DFT results

Compound & Symmetry & Case & Functional & Remark & Computed electronic band gap [eV] \\
\hline
(112̄0) Co₂AgAl surface & #187 & slab thickness = 6.7 Å & HSE06 hybrid DFT & - & 0.00 \\
Mn₅BeTe₆ & #8 & - & PBEsol+DMFT & not the ground state & 2.42 \\